Computed values

## tetragonal Ta4PtNi in P4/mcc
EAM (force field) results
G_VRH: 48.56 GPa
VRH Young's modulus: 132.9 GPa
elastic tensor component C11: 226.4 GPa
elastic tensor component C12: 179.6 GPa
elastic tensor component C13: 128.0 GPa
elastic tensor component C33: 204.1 GPa

## orthorhombic BaSr3Pd in Cmc21, (110) face, 14.8 Å thick film
WC results
remark: doubtful: it includes the strain energy of another functional's geometry
γ_surf: 0.67 J m⁻²

## cubic Hf3Si in Pm-3n
rev-vdW-DF2 results
electronic DOS in a window of about ±0.4 eV centered on the Fermi energy: 1.081 states/eV per atom

## cubic Ca6Sn2O in Fm-3m
r²SCAN results
a: 9.831 Å
volumetric mass density: 3.453 g/cm³
nearest-neighbor distance averaged over all atoms: 2.639 Å
smallest interatomic separation: 2.400 Å

## tetragonal MoRu2Ni in P4/mmm, Co_Ru, substituted fraction x = 1/16
PBEsol results
ΔE_sub: 0.07 eV

## tetragonal CaMgY2 in P4mm, neutral Y_Mg, 32-atom simulation cell, with respect to the elemental phases
r²SCAN results
defect formation energy: 0.66 eV

## chalcopyrite copper aluminum disulfide, Au_Al, substituted fraction x = 1/8
LDA results
remark: doubtful
cell spin magnetic moment: 0.448 μB
largest on-site spin moment: 0.039 μB

## tetragonal TiCoNiZn in I-4m2
PBEsol results
remark: without LO-TO splitting
top zone-centre optical mode: 289 1/cm

## monoclinic Ca2ZnNBi in P21/m
MS-B86bl results
remark: doubtful: it includes the strain energy of another functional's geometry
enthalpy of formation: -0.61 eV atom⁻¹

## tetragonal Sr2Zn3Ga5 in P-4m2
mTASK results
remark: doubtful
electronic DOS in a window of about ±0.4 eV centered on the Fermi energy: 0.264 states/eV per atom

## tetragonal ScHfIr2 in I4/mmm, (100) face, 4.4 Å thick film
PBEsol results
electronic DOS in a window of about ±0.2 eV centered on the Fermi energy: 0.628 states/eV per atom

## monoclinic Co5Ni3Cu2 in Pm, neutral V_Cu (next to 6 Co, 2 Cu and 4 Ni), supercell of 40 atoms
r²SCAN results
electronic DOS in a window of about ±0.4 eV centered on the Fermi energy: 0.913 states/eV per atom
spin polarization ratio near the Fermi energy: -70.40 %
largest on-site spin moment: 2.004 μB

## ScGe in I41/amd, (001) surface, 10.0 Å film
r²SCAN results
calculated VBM–CBM gap: 0.00 eV

## orthorhombic Sr2Cu2SbAs in Imma
mBEEF results
electronic DOS in a window of about ±0.4 eV centered on the Fermi energy: 0.089 states/eV per atom

## orthorhombic Pt3Sn2 in Cmcm, neutral H_i, Pt-rich limit, 30-atom supercell
r2SCAN+D3(BJ)-ATM results
defect formation energy: 0.61 eV

## HfTiNbSn, film, in (110) orientation,, film thickness ~12 Å
PBEsol results
electronic DOS in a window of about ±0.2 eV centered on the Fermi energy: 0.998 states/eV per atom

## Cs4ClF3 in Pm-3m
PBEsol results
volumetric mass density: 4.164 g/cm³
nearest-neighbor distance averaged over all atoms: 3.145 Å
a: 6.290 Å
mean nearest-neighbour (NN) distance of fluorine for a coordination number of 6: 3.145 Å
mean nearest-neighbour (NN) distance of chlorine for a coordination number of 6: 3.145 Å

## monoclinic Y3Se2S2 in C2/m, (001) face, 20.4 Å thick film
r²SCAN results
γ_surf: 0.53 J m⁻²

## L21 Ni2CuSb
r²SCAN results
electronic DOS in a window of about ±0.2 eV centered on the Fermi energy: 0.471 states/eV per atom
mean magnitude of the group velocity on the Fermi surface: 6.715 10⁵ m/s

## cubic Cu3InTiSe4 in P-43m
HSE06 results
volumetric mass density: 4.962 g/cm³
nearest-neighbor distance averaged over all atoms: 2.485 Å
a: 6.073 Å
mean nearest-neighbour (NN) distance of copper for a coordination number of 4: 2.553 Å

## rhombohedral V2GaC in R-3m, (11-20) face, 8.7 Å thick film
BLYP results
workfunction: 3.38 eV

## monoclinic BaSr2Mg in C2/m, neutral Sr_Ba, 32-atom simulation cell, with respect to the elemental phases
PBEsol results
defect formation energy: 0.07 eV

## tetragonal BaY4In5 in P4/mmm, (101) face, 11.1 Å thick film
SOGGA results
workfunction: 3.23 eV

## orthorhombic CsTl4I5 in Immm
r²SCAN results
enthalpy of formation: -1.06 eV atom⁻¹

## trigonal TiSn3S6Se2 in P3m1
LDA results
calculated widest DOS gap near the Fermi level E_F: 0.238 eV
calculated electronic gap between occupied and empty levels: 0.238 eV

## Nb5WC3 in P3m1, Mo substituting for W, 1 in 4
r2SCAN+rVV10 results
electronic DOS in a window of about ±0.4 eV centered on the Fermi energy: 0.393 states/eV per atom

## rhombohedral Ca2MnRh3 in R-3m, neutral Mn_Rh, supercell of 36 atoms
PBEsol results
mean outward NN displacement Δr around the defect: 0.002 Å
maximum host-atom displacement: 0.119 Å

## hexagonal LaAg3In2 in P63/mmc
PET-OMAD-S (machine-learned potential) results
bulk elastic modulus: 72 GPa

## tetragonal CaYPt2 in P4/mmm, neutral Y_Pt, 32-atom simulation cell, with respect to the elemental phases
r²SCAN results
remark: doubtful
defect formation energy: 3.06 eV

## ScCuOS in P4/nmm, (100) surface, 7.2 Å film
r2SCAN+D3(BJ)-ATM results
remark: doubtful: the cells may differ in a second way, such as a distortion that only some of them made, so their differences needn't come from the stated change
calculated VBM–CBM gap: 1.79 eV

## TiVO4 in C2221, (110) surface, 13.8 Å film
WC results
net magnetization: 0.16 μB/atom

## cubic NaPbIrH6 in F-43m, (110) face, 7.8 Å thick film
optB88-vdW results
IP: 4.93 eV